Calculated properties

DFT-r2SCAN gives an O atom (bonded to 2 Ga and 1 Zn; 3.79 Å from the defect) at interstitial H (charge -1; as H on metal; nearest metals Zn at 1.7 Å, In at 1.8 Å, Ga at 3.0 Å, Zn at 3.0 Å and Ga at 3.5 Å) in a-InGaZnO₄ (cooling rate 270 K/ps) (remark: not checked against measurements; a learned potential made the glass; usually not the lowest form at this charge; without the cell's charged background, about 0.2 eV higher per unit of positive charge; with the core hole its sign may differ) an initial-state ΔBE(O 1s) vs. the O mean in the defect-free film of 0.50 eV and a change in the atom's initial-state O 1s binding energy on introducing the defect of -0.08 eV.
RPBE//rev-vdW-DF2 gives CH₂CO* → CH₂C* + O* on Mo(111) a transition-state energy relative to the adsorbed reactant of 0.77 eV and a transition-state energy referenced to the vapor-phase reactant of -1.12 eV.